First-principles data

compound & space group & case & method & remark & work function Φ [eV] \\
\hline
FePt3Ni3 & R3m & (11-20) surface, 6.6 Å film & DFT (PBEsol) & doubtful: the cell isn't fully relaxed & 4.86 \\
InSn2Sb & I-42d & (110) surface, 9.3 Å film & mBEEF & doubtful: the k-mesh, or the interpolation on it, may be too coarse & 4.34 \\
Mg$_3$Pd$_4$Al$_2$ (10$\bar{1}$1) & P$\bar{3}$m1 & 10.3 Å thick & r2SCAN meta-GGA & - & 3.95 \\
HfZr$_3$Sb$_2$P$_2$ (11$\bar{2}$0) & P3m1 & 9.5 Å thick & DFT (PBEsol) & - & 4.05 \\
IrGeSe (001) & P2$_1$ & 14.2 Å thick & HSE12s & - & 4.78 \\
Ca$_4$Pt$_3$ (10$\bar{1}$1) & R$\bar{3}$m & 4.1 Å thick & r2SCAN+SOC & - & 2.22 \\
Sr$_2$CaAu (010) & Pnma & 10.3 Å thick & r2SCAN+D3(BJ) & - & 2.57 \\
Sr$_2$NiH$_5$ (100) & I4mm & 5.2 Å thick & optB88-vdW & - & 1.75 \\
Sr2In3Bi2 & C2/m & (100) surface, 11.2 Å film & r2SCAN meta-GGA & - & 3.64 \\
MnFe$_3$PtPd (110) & Pmm2 & 4.3 Å thick & vdW-DF & - & 4.45 \\
Ti$_2$RuNiGe$_2$ (100) & Pmn2$_1$ & 5.7 Å thick & HSE06 hybrid DFT & doubtful: the cells may differ in a second way, such as a distortion that only some of them made, so their differences needn't come from the stated change & 4.47 \\
Sc3Pt2Al & Immm & (100) surface, 3.5 Å film & r2SCAN+SOC & - & 2.99 \\